Simulation summary

Hf3ZrO8 [I-42m], neutral missing Hf atom (VHf) (site 2 of 2), 48-atom cell, from the pure elements; MACE-MPA-0+D3(BJ) (machine-learned potential); defect formation enthalpy ΔHf 16.55 eV
PdNiGe [Pmn21], neutral Pd vacancy (site 2 of 2), 24-atom cell, from the pure elements; r2SCAN (remark: doubtful: it includes the strain energy of another functional's geometry); defect formation enthalpy ΔHf 0.72 eV
SrLaGaO4 [I4mm], neutral missing O atom (VO) (next to 2 Ga), 35-atom cell, from the pure elements; PBEsol; defect formation enthalpy ΔHf 4.94 eV
HfTeS2 [P21/m], neutral missing Te atom (VTe), 32-atom cell, from the pure elements; PBE+D3(BJ); defect formation enthalpy ΔHf 0.06 eV
WMoS2Se2 [P3m1], neutral S vacancy (site 4 of 4), 36-atom cell, from the pure elements; PBE+D3(BJ); defect formation enthalpy ΔHf 3.60 eV
HfTaNb2N4 [Pmm2], neutral missing Hf atom (VHf), 32-atom cell, from the pure elements; PBEsol (remark: doubtful: it includes the strain energy of another functional's geometry); defect formation enthalpy ΔHf 2.77 eV
NaCdP [P63mc], neutral P self-interstitial (P_i), 24-atom cell, from the pure elements; LAK (remark: doubtful: it includes the strain energy of another functional's geometry); defect formation enthalpy ΔHf 1.22 eV
Pd2AgSn2 [P3m1], neutral Sn antisite on the Pd site (SnPd) (next to 3 Ag, 3 Pd and 5 Sn), 30-atom cell, from the pure elements; rev-vdW-DF2 (remark: doubtful: it includes the strain energy of another functional's geometry); defect formation enthalpy ΔHf 3.09 eV
SnSi2Ge3 [I-4m2], neutral Si self-interstitial (Si_i), 54-atom cell, from the pure elements; vdW-DF-C09 (remark: doubtful: it includes the strain energy of another functional's geometry); defect formation enthalpy ΔHf 3.12 eV
cubic WO3, neutral missing W atom (VW), 32-atom cell, W-rich; LDA; defect formation enthalpy ΔHf 19.60 eV
InGa2Al2N5 [R3m], neutral Cu interstitial, 30-atom cell, from the pure elements; PBEsol; defect formation enthalpy ΔHf 4.19 eV
SrAlGe [P-6m2], neutral Al-on-Ge antisite, 24-atom cell, from the pure elements; PET-OMat-S (machine-learned potential); defect formation enthalpy ΔHf 0.60 eV
BCT-ZnO, neutral Li in an interstitial position (Li_i), under +3% of biaxial strain in the (001) plane, 32-atom cell, O-rich; MACE-MPA-0+D3(BJ) (machine-learned potential); defect formation enthalpy ΔHf -0.87 eV
Sn2S3Te [R-3m], neutral H in an interstitial position (H_i), 24-atom cell, from the pure elements; PBE+D3(BJ) (remark: doubtful: it includes the strain energy of another functional's geometry); defect formation enthalpy ΔHf 0.06 eV
PtPd2Ni3Si3 [Amm2], neutral Ni vacancy (site 1 of 2), 36-atom cell, from the pure elements; r2SCAN (remark: doubtful: it includes the strain energy of another functional's geometry); defect formation enthalpy ΔHf 1.20 eV
Ti3HfCN3 [R3m], neutral missing N atom (VN) (site 3 of 3), 32-atom cell, from the pure elements; r2SCAN; defect formation enthalpy ΔHf 3.08 eV
SnSi5Ge6 [P3m1], neutral Ge vacancy (site 4 of 6), 36-atom cell, from the pure elements; PBEsol (remark: doubtful: it includes the strain energy of another functional's geometry); defect formation enthalpy ΔHf 2.77 eV
Ti3CrN4 [P4/mmm], neutral Cr vacancy, 32-atom cell, from the pure elements; LDA (remark: doubtful: it includes the strain energy of another functional's geometry); defect formation enthalpy ΔHf 0.83 eV
MoGeSi [I4mm], neutral missing Si atom (VSi), 27-atom cell, from the pure elements; PBEsol; defect formation enthalpy ΔHf 2.63 eV
B20 CoGe, neutral missing Co atom (VCo), 32-atom cell, Ge-rich; LDA (remark: doubtful: it includes the strain energy of another functional's geometry); defect formation enthalpy ΔHf 0.30 eV
MgZn2O3 [Cm], neutral Mg antisite on the Zn site (MgZn) (site 3 of 4), 36-atom cell, from the pure elements; PBE; defect formation enthalpy ΔHf -2.46 eV
SnSi3O8 [Immm], neutral missing Si atom (VSi) (site 1 of 2), 36-atom cell, from the pure elements; BLYP+D3 (remark: doubtful: it includes the strain energy of another functional's geometry); defect formation enthalpy ΔHf 13.14 eV
Ba4Ti2PtO10 [Cmce], neutral Ti vacancy, 34-atom cell, from the pure elements; r2SCAN+rVV10 (remark: doubtful: it includes the strain energy of another functional's geometry); defect formation enthalpy ΔHf 13.69 eV
PtNiSi [I-4m2], neutral Ni antisite on the Si site (NiSi), 24-atom cell, from the pure elements; PET-OMat-S (machine-learned potential); defect formation enthalpy ΔHf 2.20 eV
HfTiC2 [R-3m], neutral N in an interstitial position (N_i), 28-atom cell, from the pure elements; optB88-vdW (remark: doubtful: it includes the strain energy of another functional's geometry); defect formation enthalpy ΔHf 2.94 eV
AgCuS [Cmcm], neutral S antisite on the Ag site (SAg), 24-atom cell, from the pure elements; LDA (remark: doubtful: it includes the strain energy of another functional's geometry); defect formation enthalpy ΔHf 0.46 eV
SnGe6Si3 [R3m], neutral missing Ge atom (VGe) (site 4 of 6), 30-atom cell, from the pure elements; r2SCAN; defect formation enthalpy ΔHf 3.08 eV
NbWSe4 [P-6m2], neutral Nb vacancy, 54-atom cell, from the pure elements; PBE+D3(BJ); defect formation enthalpy ΔHf 4.64 eV
Cu2NF [P-4m2], neutral missing N atom (VN), 32-atom cell, from the pure elements; PBEsol (remark: doubtful: it includes the strain energy of another functional's geometry); defect formation enthalpy ΔHf -0.56 eV
Hf2TiSnO8 [Immm], neutral Ti antisite on the Hf site (TiHf), 24-atom cell, from the pure elements; PBE (remark: doubtful: it includes the strain energy of another functional's geometry); defect formation enthalpy ΔHf 1.21 eV
YAl2Ge2 [P-3m1], neutral Al vacancy, 30-atom cell, from the pure elements; PBEsol; defect formation enthalpy ΔHf 0.52 eV
GaAlO3 [Cm], neutral O self-interstitial (O_i), 30-atom cell, from the pure elements; SevenNet-0 (machine-learned potential); defect formation enthalpy ΔHf 2.12 eV